{"formula": "Ag9Ga2Sn16", "sg": "#8", "case": "dopants far apart", "xc": "DFT (PBEsol)", "remark": "doubtful", "pair interaction energy E_int (negative values indicate attraction) [eV]": -0.041}